Calculated properties

compound & space group & case & theory & surface energy per unit area [J/m^2] \\
\hline
Mn$_{2}$TiSb & Fm$\bar{3}$m & (110) surface, 4.2 Å film & PET-OMat-S (machine-learned potential) & 1.24 \\
NiNaO$_{6}$I & P312 & (11$\bar{2}$0) surface, 9.9 Å film & SevenNet-l3i5 (machine-learned potential) & 0.78 \\
In$_{3}$Ir$_{2}$ & P$\bar{3}$m1 & (0001) surface, 22.0 Å film & r²SCAN+SOC & 1.11 \\
Mg4Ag5Zn & P4/mmm & (110) surface, 9.2 Å film & DFT (PBEsol) & 0.98 \\